WC gives silver aluminum selenide (AgAl$_5$Se$_8$) (F-43m) (remark: doubtful: the gap is so narrow that the bands may be inverted) a hole effective mass m$_h$* harmonically averaged over directions of 0.707 m₀.